Computed values

crystal & space group & case & theory & remark & result \\
\hline
Hf2S3Se & Pm & neutral hafnium interstitial (Hf_i), 24 atoms per supercell & r2SCAN+D3(BJ) & - & calculated widest gap near the Fermi level 0.843 eV; calculated gap between filled and empty levels 0.000 eV \\
RbZnP & P6_3/mmc & - & M06-2X & - & calculated widest gap near the Fermi level 3.028 eV; calculated gap between filled and empty levels 3.028 eV \\
YbZnPb & - & (10-10) film, roughly 8 Å in thickness, outermost Zn sites occupied by Cd & HSE06 & - & calculated band gap 0.0 eV \\
La2Ir2Pt2P3 & I-4m2 & Se substituting for P (5-fold site), 1 in 12 & PBEsol & doubtful: it relaxed to a cell whose proportions differ from the given one's by over 8% & substitution energy 1.3 eV \\
Na3GaI4 & I4/mmm & neutral gallium on the sodium site (Ga_Na) (site 1 of 2), 32-atom cell, μi = μi(pure element) & PET-OMat-S (machine-learned potential) & - & defect formation energy 1.9 eV \\
L12 VCo3 & - & vanadium-site iron (Fe_V), 1/8 substitution & PBEsol & - & substitution energy 1.5 eV \\
Rb3NiO2 & - & (100) film, roughly 9 Å in thickness, outermost Rb sites occupied by K & PBEsol & - & work function 2.0 eV \\
Ag2SiTe3 & P2_1/c & neutral silicon interstitial (Si_i), 24-atom cell, μi = μi(pure element) & PBEsol & - & defect formation energy 1.3 eV \\
Ba2LaRuO6 & R-3 & Se substituting for O, 1 in 18 & PBEsol & not the ground state & calculated gap between filled and empty levels 0.000 eV \\
Ta2WRu9 & P4/mmm & neutral tantalum on the tungsten site (Ta_W), 48 atoms per supercell & r2SCAN & - & density of states within about 0.4 eV of the Fermi level 1.014 states/eV per atom \\
MoNiP & Pnma & - & PBEsol & - & energy of formation -0.6 eV per atom \\
CsKZnSn & Amm2 & neutral cesium on the potassium site (Cs_K), 32-atom cell, μi = μi(pure element) & LDA & doubtful: it includes the strain energy of another functional's geometry & defect formation energy -0.2 eV \\